Simulation summary

compound, symmetry, theory, interband ε2 (0.5 eV), interband ε2 (0.75 eV), interband ε2 (1 eV), interband ε2 (1.25 eV), interband ε2 (1.5 eV), interband ε2 (2 eV)
Sr2NiPtIn4, Amm2, r2SCAN, 58, 37, 27, 26, 18, 15